Calculated properties

Formula; System; Functional; Remark; Result
HF-induced scission of the Ge–O linkage of GeH3-OH in the aqueous phase; 3 additional explicit water molecules, 1 M etchant, associative mechanism; LC-ωPBE-D3(BJ)/SMD//B3LYP-D4; this method missed its lab check; "Gibbs free energy of the reactant complex relative to the separated reactants at 25 °C 16.5 kJ mol⁻¹; free energy of intermediate 1 (adduct) at 25 °C with respect to the separated reactants 64.7 kJ mol⁻¹; relative Gibbs energy of the adduct INT2 (25 °C, separated reactants as zero) 11.4 kJ mol⁻¹; G_rel of the product complex (25 °C, reference: infinitely separated reactants) 12.4 kJ mol⁻¹"
amorphous-phase AlOF; reaction Al(CH3)* + F* + Al(CH3)3(g) → Al(CH3)2* + AlF(CH3)2(g) at a top Al atom (originally bonded to 4 F and 2 O), 1.39 nm² supercell with the surface rebuilt; r2SCAN+rVV10; "not checked against measurements; a state may be metastable; one site of one small amorphous model"; reaction energy for uptake of the ligand 0.83 eV